| Formula | Symmetry | Theory | Remark | Result | expt. |
|---|---|---|---|---|---|
| Fe2Al4Si5O18 | Cccm | r²SCAN+U | - | magnetic moment per atom 0.00 μ_B/atom | - |
| V2O3F3 | Cm | r²SCAN+U+rVV10 | - | magnetic moment per atom 0.00 μ_B/atom | - |
| YCu4Ga8 | I4/mmm | r2SCAN meta-GGA | - | small-sphere absorption in water over the 400–700 nm range 8.4 μm²/μm³; small-sphere absorption in water over the 700–1350 nm range 2.7 μm²/μm³ | - |
| ScRuCuZn | Pmmm | r2SCAN meta-GGA | - | magnitude of the Ru quadrupole coupling constant 108 MHz; highest pure quadrupole resonance frequency of ruthenium 30.6 MHz; electric field gradient V_zz at Cu 3.66 ×10²¹ V/m²; Cu-site field-gradient asymmetry parameter 0.23; magnitude of the Cu quadrupole coupling constant 19.5 MHz; highest pure quadrupole resonance frequency of copper 9.82 MHz | - |
| Hf3Rh2Al3 | P-62m | r2SCAN meta-GGA | - | electric field gradient V_zz at Al -2.05 ×10²¹ V/m²; Al-site field-gradient asymmetry parameter 0.70; magnitude of the Al quadrupole coupling constant 7.27 MHz; highest pure quadrupole resonance frequency of aluminum 2.02 MHz | - |
| BaSe3 | Cmcm | r²SCAN+rVV10 | - | m_e* along c 0.15 m_e; electron effective mass m_e* along the a direction 0.31 m_e; b-axis electron effective mass 0.40 m_e | - |
| BaMg2Ga4Al | R-3m | r2SCAN meta-GGA | - | imaginary part of the interband dielectric function at 0.5 eV 106; imaginary part of the interband dielectric function at 0.75 eV 100; imaginary part of the interband dielectric function at 1 eV 54; imaginary part of the interband dielectric function at 1.25 eV 31; imaginary part of the interband dielectric function at 1.5 eV 31; imaginary part of the interband dielectric function at 2 eV 23 | - |
| NbFe4In | F-43m | r2SCAN meta-GGA | - | formation enthalpy -0.02 eV atom⁻¹ | - |
| MgP | P4_2/mnm | r2SCAN meta-GGA | - | conduction-band effective mass 0.33 m_e | - |
| quadruple perovskite PrCu3Mn4O12 | Im-3 | r²SCAN+U | - | stiffness matrix element C11 347 GPa; stiffness matrix element C12 147 GPa; stiffness matrix element C44 113 GPa | - |
| Na2LaPuS4 | P2/m | r2SCAN meta-GGA | - | b-axis electron effective mass 3.4 m_e; electron effective mass along a direction 8° from [001] 49 m_e | - |
| TiAg3 | P4/nmm | r2SCAN meta-GGA | - | N_3d(E_F) of Ti in states/(eV·Ti atom) 0.51; N_4d(E_F) of Ag in states/(eV·Ag atom) 0.034 | - |
| Lu2Mn2O7 | Fd-3m | r²SCAN+U | - | distance between the nearest manganese and oxygen atoms 1.91 Å; distance between the nearest lutetium and oxygen atoms 2.12 Å | - |
| MnIr2Te6 | C2/m | r2SCAN meta-GGA | - | calculated bandgap 0.00 eV | - |
| CeIrAlH2 | P6_3/mmc | r2SCAN meta-GGA | metallic, and in good metals electrons carry most of the heat | ratio of bulk modulus to shear modulus 2.42; longitudinal sound velocity v_L 4.17 km/s; transverse elastic wave velocity v_t 2.15 km/s; average sound velocity 2.41 km/s; Debye temperature 298 K; κ_ph,min 0.81 W/mK | - |
| BaLaPd4 | F-43m | r2SCAN meta-GGA | - | N_5d(E_F) of Ba in states/(eV·Ba atom) 0.49; N_5d(E_F) of La in states/(eV·La atom) 0.78; N_4f(E_F) of La in states/(eV·La atom) 0.065; N_4d(E_F) of Pd in states/(eV·Pd atom) 0.24 | - |
| Ca3Zn3Ga8 | Immm | r2SCAN meta-GGA | - | nearest-neighbour Ga–Ga distance 2.57 Å; distance between the nearest zinc and gallium atoms 2.62 Å; distance between the nearest calcium and gallium atoms 3.08 Å | - |
| SrPtAuAl2 | P4/nmm | r2SCAN meta-GGA | - | 450 nm reflectance 66 %; 550 nm reflectance 70 %; 633 nm reflectance 73 %; 650 nm reflectance 74 % | - |
| ZnVSi2O6 | C2/c | r²SCAN+U | - | stiffness matrix element C46 -3.1 GPa | - |
| Y2PdTe | Cmcm | r²SCAN+rVV10 | - | ρλ product along the least favorable axis 56.6 ×10⁻¹⁶ Ω m² | - |
| Ag5Cu3F12 | P-62m | r2SCAN meta-GGA | - | magnetic moment per atom 0.20 μ_B/atom | - |
| BaGeN2 | I-42d | r²SCAN with spin–orbit coupling | - | valence-band spin splitting Δ_v 5 meV; spin splitting of the conduction band 11 meV | - |
| NbSiP | I4/mmm | r2SCAN meta-GGA | - | atomic volume 15.9 Å³/atom | - |
| Pu2Rh3Si | R-3m | r2SCAN meta-GGA | - | distance between the nearest rhodium and silicon atoms 2.50 Å; nearest-neighbour Pu–Pu distance 2.78 Å | - |
| Na2SrPuBr8 | P2/m | r²SCAN+rVV10 | - | unsigned on-site spin magnetic moment (Pu, w/ SOC) 3.83 μB | - |
| Ti3Cu4In | P4/mmm | r2SCAN meta-GGA | - | ⟨q_Bader⟩(Ti) 1.26 e; ⟨q_Bader⟩(Cu) -0.94 e; ⟨q_Bader⟩(In) -0.02 e | - |
| TiCl4 | P21/c | r²SCAN+rVV10 | - | G-modulus 5.4 GPa; Young modulus 13.3 GPa; Poisson's ratio 0.23; crystal density 2.20 g/cm^3; K 8.3 GPa; universal anisotropy 0.07 | density = 2.06 g/cm³ (solid, below melting point) |
| NaTbP4O12 | P2_1/c | r²SCAN shifted to the HSE06 gap | 4f levels left out | photon energy at which the direct absorption coefficient reaches 1 μm⁻¹ 8.26 eV; calculated absorption threshold measured from the band-gap energy 0.55 eV; photon energy at which the direct absorption coefficient reaches 10 μm⁻¹ 8.68 eV; direct optical absorption coefficient α at λ = 589 nm 0.00 per μm; limiting efficiency of a 0.5-micrometre-thick solar cell based on the direct absorption spectrum 0.0 % | - |
| Y6NiIr5 | Cmmm | r2SCAN meta-GGA | - | ρλ product along the least favorable axis 20.1 ×10⁻¹⁶ Ω m²; spin polarisation of the current 41 % | - |
| BaSr2Mg3 | P4/mmm | r2SCAN meta-GGA | metallic, and in good metals electrons carry most of the heat | ratio of bulk modulus to shear modulus 1.63; longitudinal sound velocity v_L 3.55 km/s; transverse elastic wave velocity v_t 2.06 km/s; average sound velocity 2.29 km/s; Debye temperature 202 K; κ_ph,min 0.37 W/mK | - |
| TiIBr | Pmn2_1 | r²SCAN+U+rVV10 shifted to the HSE06 gap | - | RI (long-wavelength limit) 2.06; electronic part of the relative permittivity (ε_el) 4.26; index of refraction n for 589 nm light 2.15; optical anisotropy Δn in the long-wavelength limit 0.097; Δn at 589 nm 0.153; photon energy at which the direct absorption coefficient reaches 1 μm⁻¹ 2.75 eV | - |
| Sc4PdAg3 | P4/mmm | r2SCAN meta-GGA | - | bulk modulus 96 GPa | - |